Calculations on Ni substituting for Si at the asymmetric 104° grain boundary (2 -3 5)/(-1 0 -1) in MnP-type NiSi (lowest arrangement found, 3.16 antisite atoms per nm²) with DFT (r2SCAN) (remark: not checked against measurements; a lower structure may exist) yield an average segregation energy per antisite atom relative to a substitutional site in bulk NiSi (negative if bound) of -1.64 eV.